Simulation summary

SrMgSi2P4 (I-4), (110) surface, ending in P over MgSi, from the bulk band edges by DFT-HSE06 -> valence band maximum below the vacuum level 5.65 eV
HZO (Pc), W–Y defect pair (WHf–YHf), ordered alloy by DFT-r2SCAN (remark: some electrons of W_Hf–Y_Hf(-4) may be the host's own) -> metastable charge-state transition level (3−/4−) referenced to the VBM 4.13 eV
Cu2InAlTe4 (I-42m), Si on Al's site by DFT-HSE06 -> charge-state transition level (+/0) referenced to the VBM 1.17 eV, donor ionization energy (+/0) 0.02 eV
Ba2Ag2CoO2Se2(001) (I4/mmm), a half-occupied layer of Ag termination above Se by DFT-r2SCAN -> Co magnetic moment (topmost sites, within atomic spheres) 2.44 μ_B
copper selenophosphate (I-42m), Mg on the Cu site (MgCu), Wyckoff site 2a, x = 0, y = 0, z = 0 by r2SCAN with HSE06 band edges (remark: further charges may be stable) -> charge-state transition level (+/0) referenced to the VBM 0.93 eV, donor ionization energy (+/0) 0.02 eV
Mg2Pd3Cu(10-10) (P-3m1), MgPd termination above PdCu by DFT-r2SCAN -> surface energy γ 1.47 J/m²
2H-BaNiO3 (P63/mmc), Co on Ni's site, in the growth that favours it most by r2SCAN with HSE06 band edges -> E_f(q = +1, EF = E_VBM) -1.26 eV, E_f(q = 0, EF = E_VBM) 0.06 eV, E_f(q = -1, EF = E_VBM) 2.19 eV
calcium selenogallate (Fddd), Ga vacancy (VGa), Wyckoff position 32h (0.08, 0.3, 0.25) by r2SCAN with HSE06 band edges (remark: further charges may be stable) -> PL FWHM (300 K, electron capture, initial charge -2) 0.38 eV
α-alumina, Mg–H defect pair (Mg_Al–H_i) by PBE0 -> association energy (positive if bound) for Mg_Al[+] + H_i[+] → (Mg_Al–H_i)[2+] 0.60 eV, association energy (positive if bound) for Mg_Al[−] + H_i[+] → (Mg_Al–H_i)[0] 0.75 eV, association energy (positive if bound) for Mg_Al[−] + H_i[−] → (Mg_Al–H_i)[2−] -0.32 eV
Ni3Se4O10Cl2(010) (C2/m), 3 O termination above Ni, from the bulk band edges by DFT-HSE06 -> valence band maximum below the vacuum level 7.40 eV
CaSn2O5(110) (P-1), O termination above 2 O, from the bulk band edges by DFT-HSE06 -> electron affinity χ 4.26 eV
lithium orthogermanate(221) (Cmcm), a half-occupied layer of Li termination above Li, 2 O (out of LiO2), Li (out of LiO2), O, Li, GeO, a half-occupied layer of Li and GeO, from the bulk band edges by DFT-r2SCAN -> electron affinity χ -0.04 eV
AuSbTe(001) (C2/c), Sb termination above Au, from the bulk band edges by r2SCAN+rVV10 -> electron affinity χ 4.74 eV
coesite (silica) (C2/c), interstitial H atom (H_i) by DFT-HSE06 -> charge-state transition level (+/−) referenced to the VBM 5.02 eV, charge-state transition level (+/−) under the CBM 2.68 eV
V0.5Mn0.5B (Cmcm), random alloy by DFT-r2SCAN -> average volume per atom 8.7 Å³/atom
Tl4SiS4 (Cc), P on the S site (PS), 4a (0.47, 0.06, 0.62), allowed μi giving the lowest defect ΔHf by r2SCAN+rVV10 with HSE06 band edges -> defect formation energy E^f for a mid-gap Fermi level 0.60 eV